1. the aqueous equilibrium [Rh(OH)(H2O)5]²⁺ ⇌ [Rh(OH)2(H2O)4]⁺ + H⁺: r2SCAN-D4/SMD//B3LYP-D4 with no outer waters and a literature proton hydration energy (remark: the same calculation in ωB97M-V/SMD missed its lab check; the method's mean absolute error on like measurements is 4.0 log units) pKa (25 °C) 0.0
2. aqueous protolysis reaction [Fe(NH3)(H2O)5]³⁺ ⇄ [Fe(NH3)(OH)(H2O)4]²⁺ + H⁺: PBE0-D3(BJ)/SMD//B3LYP-D4 with 12 explicit outer waters (remark: the same calculation in ωB97M-V/SMD missed its lab check; the method's mean absolute error on like measurements is 2.2 log units) pKa (25 °C) 0.6
3. H⁺ release from [Zn(C3H4N2)(H2O)5]²⁺ yielding [Zn(C3H4N2)(OH)(H2O)3]⁺ + H2O in water, ligand, in any protonation state: pyrazole: ωB97M-V/SMD//B3LYP-D4 with 12 explicit outer waters (remark: this method missed its lab check; the method's mean absolute error on like measurements is 1.6 log units) pKa (25 °C) 8.5, standard reaction free energy ΔG° at 25 °C 48.6 kJ mol⁻¹
4. dissociation of [Cu(CH2N5)(H2O)5]⁺ into [Cu(CH2N5)(OH)(H2O)3], H2O and H⁺ in water, ligand, in any protonation state: 5-aminotetrazolate: PBE0-D3(BJ)/SMD//B3LYP-D4 with no outer waters and a literature proton hydration energy (remark: the same calculation in ωB97M-V/SMD missed its lab check; the method's mean absolute error on like measurements is 4.1 log units) pKa (25 °C) 6.8
5. the aqueous equilibrium [NbF5(OH)]⁻ ⇌ [NbOF5]²⁻ + H⁺: DLPNO-CCSD(T)/CBS//B3LYP-D4 plus ωB97M-V/SMD solvation with no outer waters and a literature proton hydration energy (remark: the same calculation in ωB97M-V/SMD missed its lab check; the method's mean absolute error on like measurements is 4.4 log units) pKa (25 °C) 1.3
6. acid dissociation [NiF(H2O)5]⁺ ⇌ [NiF(OH)(H2O)4] + H⁺ in water: PBE0-D3(BJ)/SMD//B3LYP-D4 with no outer waters and a literature proton hydration energy (remark: the same calculation in ωB97M-V/SMD missed its lab check; the method's mean absolute error on like measurements is 4.1 log units) pKa (25 °C) 13.7
7. aqueous equilibrium [Bi(H2O)8]³⁺ ⇌ [Bi(OH)(H2O)5]²⁺ + 2 H2O + H⁺: DLPNO-CCSD(T)/CBS//B3LYP-D4 plus ωB97M-V/SMD solvation with no outer waters and a literature proton hydration energy (remark: the same calculation in ωB97M-V/SMD missed its lab check; the method's mean absolute error on like measurements is 4.4 log units) pKa (25 °C) -4.4
8. aqueous H⁺ dissociation ([ZnF2(H2O)4] = [ZnF2(OH)(H2O)]⁻ + 2 H2O + H⁺): ωB97M-V/SMD//B3LYP-D4 with no outer waters and a literature proton hydration energy (remark: this method missed its lab check; the method's mean absolute error on like measurements is 4.1 log units) pKa (25 °C) 6.2, standard reaction free energy ΔG° at 25 °C 35.6 kJ mol⁻¹
9. [Y(HO2)(H2O)6]²⁺(aq) ⇌ [Y(HO2)(OH)(H2O)5]⁺(aq) + H⁺(aq), ligand, in any protonation state: peroxide: ωB97M-V/SMD//B3LYP-D4 with no outer waters and a literature proton hydration energy (remark: this method missed its lab check; the method's mean absolute error on like measurements is 4.1 log units) pKa (25 °C) 8.2, standard reaction free energy ΔG° at 25 °C 46.7 kJ mol⁻¹
10. the aqueous equilibrium [Co(C2H4NO2)(H2O)4]⁺ ⇌ [Co(C2H4NO2)(OH)(H2O)3] + H⁺, ligand, in any protonation state: glycinate: r2SCAN-D4/SMD//B3LYP-D4 with 12 explicit outer waters (remark: the same calculation in ωB97M-V/SMD missed its lab check; the method's mean absolute error on like measurements is 2.6 log units) pKa (25 °C) 6.3
11. loss of H⁺ from the neutral complex [Ta(C6H4O2)(OH)3(H2O)] to give [TaO(C6H4O2)(OH)2(H2O)]⁻ in water, ligand, in any protonation state: catecholate: ωB97M-V/C-PCM//B3LYP-D4 with no outer waters and a literature proton hydration energy (remark: the same calculation in ωB97M-V/SMD missed its lab check) pKa (25 °C) 4.8
12. loss of H⁺ from the NH3OH⁺ cation to give neutral NH2OH in water, ligand, in any protonation state: hydroxylamine: ωB97M-V/SMD//B3LYP-D4 with 12 explicit outer waters (remark: the method's mean absolute error on like measurements is 1.1 log units) pKa (25 °C) 5.8, standard reaction free energy ΔG° at 25 °C 33.3 kJ mol⁻¹
13. aqueous protolysis reaction [In(C2H7NO)(H2O)4]³⁺ ⇄ [In(C2H7NO)(OH)(H2O)3]²⁺ + H⁺, ligand, in any protonation state: ethanolamine: ωB97M-V/SMD//B3LYP-D4 with no outer waters and a literature proton hydration energy (remark: this method missed its lab check; the method's mean absolute error on like measurements is 4.1 log units) pKa (25 °C) -1.3, standard reaction free energy ΔG° at 25 °C -7.5 kJ mol⁻¹
14. the aqueous equilibrium [NbO(C2O4)(OH)(H2O)2] ⇌ [NbO(C2O4)(OH)2(H2O)]⁻ + H⁺, ligand, in any protonation state: oxalate: PBE0-D3(BJ)/SMD//B3LYP-D4 with no outer waters and a literature proton hydration energy (remark: the same calculation in ωB97M-V/SMD missed its lab check; the method's mean absolute error on like measurements is 4.1 log units) pKa (25 °C) -1.9
15. [In(HO2)(H2O)5]²⁺(aq) ⇌ [In(HO2)(OH)(H2O)4]⁺(aq) + H⁺(aq), ligand, in any protonation state: peroxide: LC-ωPBE-D3(BJ)/SMD//B3LYP-D4 with no outer waters and a literature proton hydration energy (remark: the same calculation in ωB97M-V/SMD missed its lab check; the method's mean absolute error on like measurements is 4.1 log units) pKa (25 °C) 2.3
16. the aqueous equilibrium [Ge(HO2)(OH)4]⁻ + H2O ⇌ [Ge(HO2)(OH)5]²⁻ + H⁺, ligand, in any protonation state: peroxide: ωB97M-V/C-PCM//B3LYP-D4 with no outer waters and a literature proton hydration energy (remark: the same calculation in ωB97M-V/SMD missed its lab check) pKa (25 °C) 22.2